DFT results

Within TM, D03 Fe₃Al is found to have a N(E) within ~0.2 eV of EF of 0.875 states/eV per atom, an avg. Fermi velocity vF of 2.578 10⁵ m/s, a spin polarisation near the Fermi level of -50.34 % and a largest atomic spin magnetic moment of 2.339 Bohr magnetons. When Fe3Al (Fm-3m) is measured, the ordered moment is 1.46 μB (D03, for Fe, 298 K, A site, neutron diffraction). Within r²SCAN, Ni2GeSi (P4/nmm) (+3% biaxial strain in the (001) plane) is found to have a N(E) within ~0.2 eV of EF of 0.303 states/eV per atom and an average in-plane stress (σxx + σyy)/2 (tensile > 0) of 6.598 GPa. A sheet of Re2S2SeTe (on the lattice of W2S2SeTe) was studied in TASK, where its N(E) within ~0.2 eV of EF equals 0.329 states/eV per atom. Within rev-vdW-DF2, V₂PSe₂ (R3̄m) is found to have a N(E) within ~0.2 eV of EF of 0.867 states/eV per atom. HfTa2NiSi4 (Pmm2) (at 3 GPa) was studied in HSE, where its N(E) within ~0.2 eV of EF equals 0.251 states/eV per atom. Fe3Rh2 (P4/mmm) was studied in r²SCAN, where its N(E) within ~0.2 eV of EF equals 0.460 states/eV per atom, its spin polarisation near the Fermi level equals -58.55 % and its largest atomic spin magnetic moment equals 3.511 Bohr magnetons. Pt₂PdSe₆ (P3̄1m) (+0.75% shear strain between [11-20] and [1-100]) was studied in r2SCAN+D3(BJ)-ATM, where its N(E) within ~0.2 eV of EF equals 0.237 states/eV per atom, its strain energy Es equals 0.203 meV per atom and its shear stress τ equals 0.421 GPa. A nanosheet of ordered HfSe₀.₇₅Te₁.₂₅ was studied in rev-vdW-DF2, where its N(E) within ~0.2 eV of EF equals 0.201 states/eV per atom. TlHgBr3 (Pm-3m) was studied in GGA-PBEsol, where its N(E) within ~0.2 eV of EF equals 0.163 states/eV per atom. Within HSE, YGe₂ (I4/mmm) is found to have a N(E) within ~0.2 eV of EF of 0.429 states/eV per atom and an avg. Fermi velocity vF of 7.531 10⁵ m/s. FeAuSb₄ (P2/m) was studied in AM05+SOC, where its N(E) within ~0.2 eV of EF equals 0.467 states/eV per atom. Within optB88-vdW, Hf₄Co₂Cu (R3̄m) (-2.4% uniaxial strain along [0001]) is found to have a N(E) within ~0.2 eV of EF of 1.040 states/eV per atom. MnPd2Ga (Fm-3m) was studied in TM, where its N(E) within ~0.2 eV of EF equals 0.475 states/eV per atom, its avg. Fermi velocity vF equals 6.592 10⁵ m/s, its spin polarisation near the Fermi level equals -19.56 % and its largest atomic spin magnetic moment equals 3.836 Bohr magnetons. WZrSTe3 (P3m1) was studied in r2SCAN+rVV10 (remark: doubtful), where its N(E) within ~0.2 eV of EF equals 0.332 states/eV per atom. LaZr₂Ir₂ (I4/mmm) was studied in vdW-DF, where its N(E) within ~0.2 eV of EF equals 0.760 states/eV per atom. Within HSE, Pd₄Sn₂BiSb (F222) is found to have a N(E) within ~0.2 eV of EF of 0.381 states/eV per atom. CrS (P6₃/mmc) (-1.2% biaxial strain in the (0001) plane) was studied in r²SCAN, where its N(E) within ~0.2 eV of EF equals 0.840 states/eV per atom, its avg. Fermi velocity vF equals 2.864 10⁵ m/s, its largest atomic spin magnetic moment equals 3.159 Bohr magnetons, its M_orb for the most magnetic atomic species equals -0.018 Bohr magnetons, its strain energy Es equals 1.826 meV per atom and its average in-plane stress (σxx + σyy)/2 (tensile > 0) equals -1.835 GPa. Measurements on unstrained CrS (C2/c) find an ordered moment of 3.4 μB (for Cr, 77 K). TiSe₂ (P6₃mc) (-0.8% biaxial strain in the (0001) plane) was studied in r2SCAN+D3(BJ), where its N(E) within ~0.2 eV of EF equals 0.267 states/eV per atom, its strain energy Es equals 1.623 meV per atom and its average in-plane stress (σxx + σyy)/2 (tensile > 0) equals -1.182 GPa. Hf₃Zr₂N₄ (C2/m) was studied in MS-B86bl, where its N(E) within ~0.2 eV of EF equals 0.352 states/eV per atom. Tl2Bi2Se5 (P-3m1) was studied in TASK, where its N(E) within ~0.2 eV of EF equals 0.245 states/eV per atom. CoGe₂ (C2/m) (+1% biaxial strain in the (001) plane) was studied in r²SCAN, where its N(E) within ~0.2 eV of EF equals 0.477 states/eV per atom, its strain energy Es equals 2.142 meV per atom and its average in-plane stress (σxx + σyy)/2 (tensile > 0) equals 2.297 GPa. Within r²SCAN, CaSi2 (I41/amd) is found to have a N(E) within ~0.2 eV of EF of 0.248 states/eV per atom. WCrNi (Imma) was studied in MS2, where its N(E) within ~0.2 eV of EF equals 1.100 states/eV per atom. GeSi₆C₃ (R3m) (at 4.5 GPa) was studied in r2SCAN+rVV10, where its N(E) within ~0.2 eV of EF equals 0.284 states/eV per atom.